{"compound": "monoclinic Fe2Ru3Co4Ni", "space_group": "No. 6", "method": "BLYP", "remark": "doubtful: it includes the strain energy of another functional's geometry", "excess enthalpy over a mechanical mixture of P4/m Fe5Co4Ni and P4/m Ru5Co4Ni [meV/atom]": 69.73}